GGA-PBEsol gives Au2 Sb1 Te1 [R3̄m] an electronic DOS in a window of about ±0.2 eV centered on the Fermi energy of 0.536 states/eV per atom, an average electron speed at the Fermi level of 9.197 10⁵ m/s, a G_H of 20.97 GPa, a Hill-averaged Young's modulus of 58.67 GPa, an elastic modulus C11 of 127.9 GPa and an elastic modulus C12 of 74.01 GPa.